Task: estimate the DFT-r2SCAN result for interstitially dissolved O at the 53° asymmetric (12 -10 -2 3)/(-4 -6 10 13) grain boundary of hcp Ru (161 sites prescreened with a machine-learned potential, this one at rank 65 from the most stable, 0.77 solute atoms per square nanometre).
Answer: nearest-neighbor O-Ru distance (shortest) 1.95 Å, Bader charge of the O solute -0.99 e and Voronoi volume of the O solute 10.8 Å³